DFT results

Task: estimate the r2SCAN+rVV10 result for Cd<sub>3</sub>Zn<sub>2</sub>TeS<sub>4</sub> (space group Imm2, orthorhombic).
Answer: volume 24 Å3/atom